DFT-r2SCAN run on Ir2TiCaGe (space group I-4m2), (100) facet, film thickness 6.0 Å finished: work function = 3.75 eV
DFT-HSE06 run on In2Rh, (10-10)-oriented slab, thickness of about 13 Å, with substitution of the outermost In by Mg finished: work function = 3.62 eV
DFT-r2SCAN run on Cd4Mg2S5Se (space group Cm), point defect V_{S}^{0} (site 3 of 5), periodic cell with 36 atoms finished: mean outward shift of the defect site's first shell of neighbours = -0.318 Å, largest shift of a host atom = 0.626 Å
PET-MAD-S 1.6 (machine-learned potential) run on Cu2PdSc8 (space group C2/m) finished: lowest optical phonon at the zone centre (negative if imaginary) = 77.14 cm⁻¹